First-principles data

compound  system  theory  remark  energy with respect to 0.667 rock-salt MgO + 0.333 wurtzite BeO [meV per formula unit]
(111)-stacked superlattice of MgO and BeO, both in the sodium chloride structure  period of 4 + 2 cation planes, relaxed to zero stress  DFT-PBEsol  not checked against measurements; the rock-salt cell is partly reconstructed  231.5